ordered Ga0.875Al0.125As (F-43m), Sn_{As}, ordered alloy, 16e, Ga×4 at 2.46 Å on average by DFT-r2SCAN => Bader charge on Sn for defect charge state q = 0 -0.07 e, Bader charge on Sn for defect charge state q = -1 -0.11 e